{"formula": "α-cristobalite SiO2(101) with 4.9 Q³ silanols/nm²", "case": "C atom (in a molecule with no bond to the surface; bonded to H and 2 C; one of 5 alike) of intact adsorbed SiPh(OMe)3, adsorbed at an areal density of 0.61/nm²", "xc": "HSE06 ΔSCF on r2SCAN+rVV10 geometries", "remark": "not checked against measurements", "core-level C 1s binding-energy shift (relative to C bonded to H and 2 C in gaseous SiPh(OMe)3, a mean over 5 such atoms) [eV]": 0.83}